Within MACE-MPA-0+D3(BJ) (machine-learned potential), orthorhombic GeTeO4 (#65) (fixed SnTeO4 cell) (remark: without LO-TO splitting) is found to have a highest zone-center phonon of 521 cm-1.
Within r2SCAN+D4, rhombohedral Li2Br3 (#167) is found to have a density of states within about 0.2 eV of the Fermi level of 1.021 states/eV per atom.
Within MACE-MPA-0 (machine-learned potential), HgBa2CuO4 (P4/mmm) is found to have a volume of 19 Å³/atom.
Within DFT (PBEsol), monoclinic ordered Sn0.5Ge0.25Si0.25O2 (#5) (biaxial ε∥ = -0.5%, (001) plane) is found to have an energy relative to the unstrained cell of 0.181 meV/atom and a mean in-plane stress, positive in tension of -0.045 GPa.